First-principles data

B3 aluminum phosphide was studied in GFN1-xTB (tight binding), where its empirical Vickers hardness estimate equals 5.739 GPa, its polycrystalline longitudinal sound velocity equals 7.343 km s⁻¹, its transverse elastic wave velocity in the polycrystal equals 4.121 km s⁻¹ and its Debye temperature from elastic constants equals 491.0 K. As measured, it has a microindentation hardness of 5.5 GPa and a Debye temperature of 687 K (300 K).

trigonal tellurium [P3221] (-1% axial strain in the [1-100] direction) was studied in PBE+D3(BJ), where its a equals 4.285 Å, its c equals 5.989 Å, its D_calc equals 6.631 g/cc and its average transverse strain equals 0.268 %. In the lab, unstrained Te (hex, P3121) shows a = 4.45 Å. In the lab, unstrained Te (hexagonal (trigonal symmetry), P3121) shows a density of 6.24 g/cm³ (298 K).

tetragonal Cr2Tl [I4/mmm] was studied in DFT-PBEsol, where its mean density of states in a window of roughly ±0.2 eV centred on EF equals 0.925 states/eV per atom and its average vF equals 2.970 10⁵ m/s.

Within DFT-PBE, Zn2SeTe [P3m1] (+1.5% biaxial strain in the (11-20) plane) is found to have a lowest zone-center optical phonon frequency (negative if imaginary) of 44.89 cm⁻¹.